DFT results

formula, system, theory, remark, result
amorphous HfO2 with 6.7 OH per nm², "reaction O-[C3H9Si]* + Hf(NO3)4 → O-Hf(NO3)3* + [C3H9Si]NO3 at a full inhibitor layer of (dimethylamino)trimethylsilane (bound by SiMe3(NMe2) + H* → SiC3H9* + C2H7N; 2.5 per nm²), 1.19 nm² cell", r²SCAN+rVV10, not checked against measurements; one patch of a glass that a learned potential made, "TS energy relative to separated reactants 1.19 eV; reaction barrier from the adsorbed state 1.87 eV; reaction energy from the separated reactants to the adsorbed products -0.12 eV; reaction energy including product desorption, relative to the separated reactants -0.70 eV"
pristine TiN(100), "reaction Ru(tmm)(CO)3 → Ru(tmm)(CO)2* + CO* (Ru(tmm)(CO)3 = tricarbonyl(trimethylenemethane)ruthenium) at a full inhibitor layer of 1-octanethiol (bound by OctSH → C8H17S* + ½ H2; 5.6 per nm²), less one molecule per cell,, 1.78 nm² supercell, gas pressure 10 Pa", transition-state theory on rev-vdW-DF2//r²SCAN+rVV10, "not checked against measurements; a higher saddle may lie on the way; from a constrained structure, not a true saddle; its electronic state is in doubt; the product can fall back, so it assumes a further step that takes 1 s; the reference layer relaxed to a lower form; with estimated vibrations", "log10(r_net / s⁻¹) per site at 150 °C, competing reactions neglected -34.7; log10(r_net / s⁻¹) per site at 250 °C, competing reactions neglected -30.7; log10(r_net / s⁻¹) per site at 350 °C, competing reactions neglected -27.9"